Formula  Space group  System  Theory  Remark  Result
CuAgPt2Sc4  R-3m  neutral Cu antisite on the Ag site, 32 atoms per supercell  DFT-HSE06  -  density of states N(E) averaged over approximately EF ± 0.4 eV 0.502 states/eV per atom
Al2NiPt (110)  Fm-3m  10.5 Å thick film  DFT-r2SCAN  -  E_vac − EF 4.8 eV
TaWV2S8  P-6m2  neutral H interstitial, 36-atom cell, from the pure elements  PET-OMat-S (machine-learned potential)  doubtful: it includes the strain energy of another functional's geometry  defect formation enthalpy ΔHf 0.0 eV
VNbO5  P4/nmm  -  N12-SX  -  computed largest Eg near the Fermi energy 3.155 eV; computed energy gap between occupied and unoccupied states 3.155 eV
GaPtBa  P213  -  DFT-PBEsol  -  lowest ω_opt(Γ) (< 0 if imaginary) 40.52 cm-1
Gd2CCl (11-20)  R-3m  5.5 Å thick film  SevenNet-l3i5 (machine-learned potential)  -  specific surface energy 0.8 J/m2
CoTa5  C2/m  -  DFT-PBEsol  -  lowest ω_opt(Γ) (< 0 if imaginary) 107.9 cm-1
layered hexagonal MoMgN2  -  Au replacing Mg, site fraction 1/8  mBEEF  doubtful: it includes the strain energy of another functional's geometry  substitution energy E_sub 7.4 eV
Bi2SnBa2 (001)  Immm  5.1 Å thick film  HISS  -  computed bandgap energy 0.0 eV
TiRb2Br6  Fm-3m  Sb replacing Ti, site fraction 1/4  DFT-r2SCAN  -  net spin magnetization integrated over the cell 1 μB; largest atomic spin magnetic moment 0.177 μB
Nb2NiAl3  P63/mmc  -  SOGGA  doubtful: it includes the strain energy of another functional's geometry  formation energy from the elements -0.5 eV/atom
Fe3Co2Ni3  P4mm  (110) surface, 3.4 Å film  GAM  -  E_vac − EF 4.4 eV
beta-K2SO4-type Ba2SiO4  -  Rb replacing Ba (7-fold site), site fraction 1/8  DFT-r2SCAN  -  substitution energy E_sub 5.1 eV
Y5SiSe5  C2/m  -  DFT-r2SCAN  -  density of states N(E) averaged over approximately EF ± 0.4 eV 0.210 states/eV per atom
MoRh3Zn2  P4/mmm  -  PBEsol+DMFT  -  largest local d moment surviving at long times in the paramagnet 0.118 μB; largest unscreened (instantaneous) d-shell local moment 1.786 μB; quasiparticle mass enhancement factor m*/mb 1.148
Ga2Zn3Si3N8  Cmm2  -  DFT-r2SCAN  -  lattice parameter a 6.190 Å; lattice constant b 6.208 Å; lattice parameter c 8.931 Å